[r²SCAN+rVV10 (on a learned potential's structures, which DFT didn't relax again where its forces were small, with any size correction from that potential's own relaxations)] Hg2CdTe3 (Cc), ion: Ag, by: interstitial, directions: 1: migration barrier for interstitial Ag along the easiest path = 0.13 eV